Simulation summary

Calculations on the etch step (*Ge)GeF3 + H2O(g) → *GeH + GeF3(OH)(g) (H2O breaking the last Ge-Ge back bond) on H-terminated Ge(111) (one H per surface Ge atom) (1.25 nm² surface cell) with r2SCAN+rVV10 yield a change in the cell's outward dipole (at the transition state, from the surface before the step) of 0.37 e Å, a Hirshfeld charge of the reacting O atom (at the transition state) of -0.20 e, a Hirshfeld charge of the reacting H atom (at the transition state) of 0.04 e and a change in the cell's outward dipole (after the step, with any gaseous product gone, from the surface before the step) of 0.60 e Å. With r2SCAN+rVV10, we obtain for the etch step (*O)2SiF2 + HF(g) + NH3(g) → (*O)SiF3 + *OH + NH3(g) (HF breaking the Si-O back bond, with NH3 as the proton's relay; once the site has reacted with 2 HF) on bare α-quartz SiO2(0001), dangling bonds closed as Si–O–Si bridges (1.44 nm² surface cell) a change in the cell's outward dipole (after the step, with any gaseous product gone, from the surface before the step) of 0.10 e Å.